Simulation summary

BeCd$_{3}$SeTe$_{3}$ [Pmm2]; r²SCAN; minimum optical phonon frequency ω$_{min}$ at the Γ point (imaginary modes negative) 37.05 1/cm
intermetallic ScCdNi$_{4}$ [F$\bar{4}$3m], uniaxially strained by +2% along [001], zero transverse strain; r²SCAN; minimum optical phonon frequency ω$_{min}$ at the Γ point (imaginary modes negative) 126.4 1/cm
BiSe$_{3}$Si [P$\bar{3}$1m]; PET-OMAD-S+D3(BJ) (machine-learned potential); minimum optical phonon frequency ω$_{min}$ at the Γ point (imaginary modes negative) 21.87 1/cm
molybdenum titanium silicide (Mo$_{2}$TiSi$_{3}$) [Amm2]; GGA-PBEsol; minimum optical phonon frequency ω$_{min}$ at the Γ point (imaginary modes negative) 97.76 1/cm
GaAlSeS [P3m1]; LDA; minimum optical phonon frequency ω$_{min}$ at the Γ point (imaginary modes negative) 73.78 1/cm
Y6SnSiC2 [Fm-3m]; HSE; minimum optical phonon frequency ω$_{min}$ at the Γ point (imaginary modes negative) 46.80 1/cm
intermetallic Nb$_{5}$Al$_{3}$ [Cmmm]; HSE; minimum optical phonon frequency ω$_{min}$ at the Γ point (imaginary modes negative) 146.7 1/cm
Nb3Se2 [I4/mmm]; rVV10; minimum optical phonon frequency ω$_{min}$ at the Γ point (imaginary modes negative) 59.52 1/cm